Simulation summary

LAK on r²SCAN geometries predicts that an O atom (bonded to 2 In and 1 Zn at 1.94 to 2.07 Å) in reduced-density amorphous InGaZnO4 (ρ = 5.53 g cm⁻³) (quenched, defect-free, sample ID 2) (remark: such values missed their lab check; a learned potential made the glass) has a ¹⁷O quadrupole coupling C_Q (eQV_zz/h) of 4.97 MHz.